First-principles data

We ran PBEsol with a finer k-mesh on r2SCAN+rVV10 geometries on a ferroelectric o-phase (Pca21) Hf0.5Zr0.5O2 (001) layer between two grounded Ti-terminated TiN (111) contacts (8 cation planes thick, ordered alloy, rock-salt TiN strained to fit the film, single domain, polarization counted from cubic fluorite, with Si in place of all the outermost cations at its top interface) (remark: not checked against measurements; an interface reacted) and found that its energy difference between polarization states (up minus down) is -0.04 J m-2.